First-principles data

cubic nickel disilicide in Fm-3m, fluorine trapped by the nickel vacancy, F with 2 NN Si, one host atom moved: Si_Si → Si_Ni; r²SCAN; F vibrational energy ħω (lowest of three modes, frozen host lattice): 23 meV; F LVM energy (middle of 3 modes, fixed host): 40 meV; highest F vibrational frequency ħω in the rigid-lattice approximation: 52 meV